r²SCAN predicts that FeCo2PtB2 [Fmm2, No. 42] has a net magnetic moment μ of 0.93 Bohr magnetons per atom.
SG4 gives lithium hexafluorostannate [P-31m, No. 162] a lowest ω_opt(Γ) (< 0 if imaginary) of 166.5 cm⁻¹, a mean high-frequency relative permittivity of 2.245, a zero-frequency electronic refractive index (directional average) of 1.498 and an optical anisotropy Δn (ne − no) of 0.004.
GGA-PBEsol predicts that BaCa3Te4 [Pm-3m] has an average volume per atom of 34.4 Å³ per atom.
HSE06 predicts that Heusler VNi2Sn has a lowest ω_opt(Γ) (< 0 if imaginary) of -70.37 cm⁻¹.
r²SCAN predicts that ScGaAl2N4 [P3m1, No. 156] (at 1.5 GPa) has a lowest ω_opt(Γ) (< 0 if imaginary) of 113.9 cm⁻¹, an average lattice thermal conductivity at 300 K of 74.97 W/(m K), a lattice thermal conductivity κ⊥ (normal to c) at 300 K of 95.75 W/(m K), a c-axis lattice thermal conductivity at 300 K of 33.40 W/(m K) and a mean phonon thermal conductivity κph at 300 K, excluding phonon-isotope scattering of 76.74 W/(m K).
GGA-PBEsol gives La3AuAl3Si2 [P-62m] an incompressibility of 80 GPa.
HISS predicts that VGa3 [I4/mmm, No. 139] (remark: without LO-TO splitting) has a maximum zone-center phonon frequency (no LO-TO splitting) of 269 cm⁻¹.
rigid-ion Morse (force field) gives tricalcium silicate [P-43m, No. 215] a G_Hill of 34.81 GPa, a Hill-averaged Young's modulus of 93.63 GPa, a C11 of 126.3 GPa, a C12 of 87.59 GPa, a C44 of 51.58 GPa and a ν_VRH of 0.345. In experiments on Ca3SiO5 (phase not stated), the Young's modulus is 135 GPa.